HISS gives In-on-Si substitutional defect near the amorphous SiO2/amorphous InGaZnO4 heterointerface (at a depth of 2.1 Å in amorphous SiO2 from interface 2, 4-fold coordinated by O) (remark: one site in one model; a metastable level in HSE06; includes a wider rearrangement of the stack; involves a charge at which the stack's own anions bond to each other; not converged with the cell's size; the same calculation in HSE06 missed its lab check) a (+1/0) charge transition level above the a-InGaZnO4 VBM of 2.03 eV.